Task: estimate the r²SCAN on HSE06 geometries result for a S–S defect pair (S_N–S_N) in wurtzite AlN (charge -1, spin 1/2, about Cs symmetry, nucleus: Al with 4 N at 1.88 to 1.91 Å, 3.27 Å from the atom with the most spin) (remark: the isotropic part lacks core polarization).
Answer: ²⁷Al isotropic hyperfine coupling constant 37.9 MHz and ²⁷Al dipolar hyperfine coupling b (A_∥ = a_iso + 2b) 1.45 MHz